DFT results

CaCl2 in Fm-3m, +2% biaxial strain in the (001) plane by AM05 -> energy relative to the unstrained cell 5.377 meV/atom, mean in-plane stress, positive in tension 1.830 GPa
LaYGeI2 in R3m, +2% biaxial strain in the (0001) plane by PET-OMAD-S+D3(BJ) (machine-learned potential) -> energy relative to the unstrained cell 4.388 meV/atom, mean in-plane stress, positive in tension 1.075 GPa